First-principles data

| crystal | symmetry | functional | remark | net moment [μB/atom] |
|---|---|---|---|---|
| MgNiSi | P6$_{3}$mc | DFT-r2SCAN | - | 0.00 |
| MgWN$_{2}$ | P2$_{1}$/m | r2SCAN+rVV10 | - | 0.00 |
| SrHg3Ru4O12 | C2/m | DFT-r2SCAN | - | 0.00 |
| Mg$_{15}$Ga$_{4}$O$_{21}$ | Cm | DFT-HSE06 | - | 0.00 |
| titanium(IV) carbonate | R$\bar{3}$ | DFT-r2SCAN | - | 0.00 |
| Sr$_{7}$LaFeNb$_{15}$O$_{48}$ | P1 | DFT-r2SCAN | the magnetic order is undecided | 0.06 |
| Mn$_{2}$Si$_{3}$ | P$\bar{4}$c2 | DFT-r2SCAN | - | 0.40 |
| BiAlI$_{4}$Br$_{2}$ | P$\bar{1}$ | r2SCAN+rVV10 | - | 0.00 |
| silicon ditelluride | I$\bar{4}$3m | r2SCAN+rVV10 | - | 0.00 |
| Ca2ThMoO4(AsO4)(PO4) | I41md | DFT-r2SCAN | - | 0.00 |
| SrW$_{2}$O$_{7}$ | P$\bar{1}$ | DFT-r2SCAN | - | 0.00 |
| alpha-bismuth tetratitanate | - | DFT-r2SCAN | - | 0.00 |
| Ra$_{4}$Nb$_{6}$O$_{13}$ | I4mm | DFT-r2SCAN | the magnetic order is undecided | 0.04 |
| MgTiTeO$_{6}$ | P4$_{2}$nm | PBE0 | - | 0.00 |
| Ti$_{4}$Mn$_{4}$Si$_{7}$ | I4/mmm | DFT-r2SCAN | - | 0.00 |
| V$_{8}$O$_{7}$ | Fm$\bar{3}$m | DFT-r2SCAN | - | 0.00 |